Computed values

Crystal & Case & Functional & Remark & F 1s binding energy (referenced to the vacuum level of the adsorbate-free surface, calibrated to one measured line) [eV] \\
\hline
Al2O3 (amorphous, 7.2 surface F per nm²) & F atom (bonded to 2 Al of the surface) of reacted XeF2 (split into Xe (with no bond to the surface) and 2 × F (on Al)), adsorbate coverage of 0.90 per nm² & r2SCAN ΔSCF on r2SCAN+rVV10 geometries & its lab check passed, but had no case like this; one small patch, and a learned potential made the glass; the surface is metastable, as it has a lower form; other products may be lower & 694.92 \\